{"compound": "MgZnBe₂Te₄ (magnesium zinc beryllium telluride)", "space_group": "I-4", "method": "r2SCAN meta-GGA", "volume per atom [A^3/atom]": 26.6}
{"compound": "AgAl9P4Se8", "space_group": "C2", "method": "the study of doping limits (r2SCAN, against HSE06's band edges)", "p-type doping limit above the VBM [eV]": 0.55, "n-type doping limit below the conduction band minimum [eV]": 0.72, "lesser of the p-type doping limit above EV and the n-type doping limit below EC [eV]": 0.55}
{"compound": "LiAlV₄O₈ (lithium aluminum vanadium oxide)", "space_group": "I-4", "method": "r2SCAN+U", "shear modulus G [GPa]": 80, "elastic modulus [GPa]": 207}
{"compound": "ScIn₃(PO₄)₄", "space_group": "P-4m2", "method": "r2SCAN meta-GGA", "volume per atom [A^3/atom]": 10.9}
{"compound": "RuNb₃₈O₃₉ (ruthenium niobium oxide)", "space_group": "Pmmm", "method": "r2SCAN meta-GGA", "theoretical density [g/cc]": 7.27, "energy above the lowest-energy combination of other phases [meV/atom]": 34, "energy of cohesion [eV per atom]": 6.82, "density of states at the Fermi level [per eV per atom]": 0.37}
{"compound": "In₂N (indium nitride)", "space_group": "P6₃mc", "method": "r2SCAN+rVV10", "formation enthalpy [eV per atom]": 0.16}
{"compound": "SrHfN₂ (strontium hafnium nitride)", "space_group": "P4/nmm", "method": "derived from a search for surface states (r2SCAN)", "semilocal Eg(surface)/Eg(bulk) [%]": 82}
{"compound": "olivine-type BeAl₂O₄", "system": "ion: Cu, by: interstitial, directions: 1", "method": "HSE06 (on a learned potential's structures, which DFT didn't relax again where its forces were small, with any size correction from that potential's own relaxations, and in HSE06's lattice)", "lowest barrier to long-range interstitial Cu migration with the HSE06 hybrid functional [eV]": 1.25}
{"compound": "Cs₂(S₇O₂₂)(SO₃)", "space_group": "P1", "method": "r2SCAN+rVV10", "net spin moment [μ_B/atom]": 0.00}
{"compound": "BeCO₃", "space_group": "R-3c", "method": "r2SCAN meta-GGA", "bulk elastic modulus [GPa]": 169}
{"compound": "Ag₃Al₅S₉ (silver aluminum sulfide)", "space_group": "Cc", "method": "DD-r2SCANH with spin-orbit coupling", "theoretical energy gap [eV]": 3.61}
{"compound": "Mg₂Sc₂Zr₆C₃N₇", "space_group": "Cmmm", "method": "r2SCAN meta-GGA", "bulk elastic modulus [GPa]": 224}
{"compound": "(10-2) K₂ZrGe₂O₇ surface", "space_group": "C2/c", "method": "r2SCAN+rVV10", "surface energy σ [J m⁻²]": 1.24}
{"compound": "Ca15Eu(O2)16", "space_group": "C2", "method": "HSE06 hybrid DFT", "theoretical energy gap [eV]": 2.11}
{"compound": "ThC (thorium carbide)", "space_group": "P6₃/mmc", "method": "GGA-PBEsol", "net spin moment [μ_B/atom]": 0.00}
{"compound": "Fe2Co", "space_group": "I4/mmm", "system": "(103) surface, slab: large", "method": "r2SCAN meta-GGA", "E_ads(H) from r2SCAN [eV]": -0.70, "E_ads(N) from r2SCAN [eV]": -0.94, "r2SCAN adsorption energy of H relative to that of N [eV]": 0.24}
{"compound": "Na12Fe12Te7SeO48", "space_group": "R-3", "method": "r2SCAN+rVV10", "net spin moment [μ_B/atom]": 0.00}
{"compound": "Tl4Sr8Nb11MoO39N", "space_group": "P1", "method": "r2SCANh", "net spin moment [μ_B/atom]": 0.00}
{"compound": "SnS (tin sulfide)", "space_group": "P1", "system": "NSP calculation", "experimental value": "SnS (Pnma): density = 5.08 g/cm³ (288 to 298 K), cohesive energy = 682 kJ/mol, or 3.53 eV per atom (heats of formation)", "method": "r2SCAN+rVV10", "theoretical density [g/cc]": 5.02, "energy of cohesion [eV per atom]": 3.78}
{"compound": "VSeS", "space_group": "R3m", "method": "r2SCAN meta-GGA", "theoretical density [g/cc]": 4.57, "energy above the lowest-energy combination of other phases [meV/atom]": 64, "energy of cohesion [eV per atom]": 4.30, "density of states at the Fermi level [per eV per atom]": 0.36}
{"compound": "La2WMoN6", "space_group": "C2", "method": "r2SCAN meta-GGA", "theoretical direct gap Eg^dir [eV]": 2.55}
{"compound": "Bi₃SnO₇ (bismuth tin oxide)", "space_group": "C222₁", "system": "(110) slab", "method": "r2SCAN+rVV10", "surface energy σ [J m⁻²]": 0.66}
{"compound": "CaInGaO₄ (calcium indium gallium oxide)", "space_group": "P4₁22", "method": "HSE06 hybrid DFT", "theoretical energy gap [eV]": 3.70}
{"compound": "CsSr₅N₁₀ (cesium strontium nitride)", "space_group": "Cmme", "method": "r2SCAN+rVV10", "volume per atom [A^3/atom]": 18.7}
{"compound": "Mn-Fe-Al compound Mn₂FeAl", "space_group": "Pmma", "method": "r2SCAN meta-GGA", "net spin moment [μ_B/atom]": 0.00}
{"compound": "La₄CrTiRu₂O₁₂", "space_group": "P2₁/c", "method": "r2SCAN meta-GGA", "remark": "the magnetic order is undecided", "maximum atomic magnetic moment μ_max [Bohr magnetons]": 2.31, "net magnetization [T]": 0.00, "magnetic energy difference ΔE = E_other − EFM (lowest-energy other order) [meV per magnetic atom]": -11.6}
{"compound": "Pt5Au4", "space_group": "I4/mmm", "method": "r2SCAN meta-GGA", "shear modulus G [GPa]": 44, "elastic modulus [GPa]": 124}
{"compound": "GaAl₃Te₆ (gallium aluminum telluride)", "space_group": "P1", "system": "(01-1) slab", "method": "r2SCAN+rVV10", "surface energy σ [J m⁻²]": 0.48}
{"compound": "CsSr₂Ir₂Si₇ (cesium strontium iridium silicide)", "space_group": "Cmcm", "method": "r2SCAN meta-GGA", "theoretical energy gap [eV]": 0.00}
{"compound": "LaRu₂Ge₂ (lanthanum ruthenium germanide)", "space_group": "I4/mmm", "method": "r2SCAN meta-GGA", "net spin moment [μ_B/atom]": 0.00}
{"compound": "NaCa₅Cr₄Si₅O₂₀(AsO₄)", "space_group": "I-4c2", "method": "r2SCAN+U", "maximum atomic magnetic moment μ_max [Bohr magnetons]": 2.43, "net magnetization [T]": 0.00, "magnetic energy difference ΔE = E_other − EFM (lowest-energy other order) [meV per magnetic atom]": -1}
{"compound": "CaHgTe₂ (calcium mercury telluride)", "space_group": "Pa-3", "method": "r2SCAN+rVV10", "theoretical density [g/cc]": 6.36, "energy of cohesion [eV per atom]": 2.94}